formula  system  theory  remark  quadrupole interaction constant eQV_zz/h for zirconium-91 [MHz]  net unpaired spin inside the atomic Voronoi polyhedron [electrons]
m-ZrO2  (Ta_Zr–Sr_Zr) defect complex, charge 0, spin 1/2, about C1 symmetry, nucleus: Zr with 7 O at 2.03 to 2.47 Å, 2.04 Å from the atom with the most spin  PBEsol on HSE06 geometries  this charge is never the stable one  29.4  -0.012